Calculated properties

We ran HISS on a vacancy of O next to interstitial H in alpha-quartz SiO2 (P3221) (net spin 0 μB at charge +1 and 1 μB at charge 0) (remark: one charge is never the lowest (negative U); other motions may carry the capture; one vibration describes it poorly; from an extrapolated curve; such barriers missed their lab check, and real ones can be far lower) and found that its Marcus capture barrier (hole capture at charge 0) is 0.39 eV.
We ran DD-PBE0 on HSE06 geometries on the $\mathrm{C_{O}}$–$\mathrm{La_{Hf}}$ pair in baddeleyite-type hafnium(IV) oxide (charge -2, spin 1/2, on the O site with 4 Hf at a mean 2.20 Å, about C1 symmetry, nucleus: Hf with 6 O at 2.09 to 2.26 Å and 1 C at 2.20 Å, 2.2 Å from the atom with the most spin) (remark: the isotropic part lacks core polarization) and found that its isotropic ¹⁷⁷Hf hyperfine coupling a is -21.6 MHz and its axial ¹⁷⁷Hf hyperfine coupling b (A∥ = a + 2b) is 0.85 MHz.